Calculated properties

Crystal & Space group & System & Theory & net spin magnetic moment per cell [Bohr magnetons] & Highest spin magnetic moment among all atomic sites [Bohr magnetons] \\
\hline
Ba4PtO6 & R-3c & Rh substituting for Pt, 1 in 4 & PBEsol & 0.994 & 0.445 \\
Pb$_{3}$Hf$_{2}$TiO$_{9}$ & P3m1 & vanadium substituting for Hf (site 1 of 2), 1 of 4 replaced & TM & 1 & 0.918 \\